First-principles data

ωB97M-V//ωB97X-D3(BJ) run on gas-phase bond cleavage in Mo(O)HCl⁻ yielding MoHCl + O⁻ (remark: not checked against measurements; unsure, as CCSD(T) disagrees) finished: ΔE of dissociation at 0 K = 6.84 eV